[HSE06-D3(BJ)//r2SCAN+rVV10] GaN(10-10), with one NH2 on each top Ga and one H on each top N, reaction N-H* + MoO2Cl2 → N-MoO2Cl* + HCl (first ligand exchange), 0.99 nm² cell (remark: not checked against measurements): adsorption energy before reaction (negative if bound) = -1.91 eV, reaction energy (from the separated reactants to the separated products) = -0.39 eV, reaction energy (from the separated reactants to the separated products, at the best site found) = -0.76 eV, reaction energy (from the separated reactants to the adsorbed products, before desorption) = -1.99 eV, desorption energy of the gaseous product = 1.59 eV
[hybrid DFT (HSE06)] indium gallium zinc oxide (InGaZnO4) (P2/m, no. 10), P substituting for O (PO), cation-ordered structure, O site coordinated by 3 In + 1 Zn (mean distance 2.12 Å), total magnetic moment 1 μB for q = +4 and 0 μB for q = +3 (remark: it has rearranged away from the named sites; one charge is never the lowest (negative U); an unsure charge correction; from an extrapolated curve; such values missed their lab check): relaxation energy (charge +3, from the geometry of charge +4) = 1.03 eV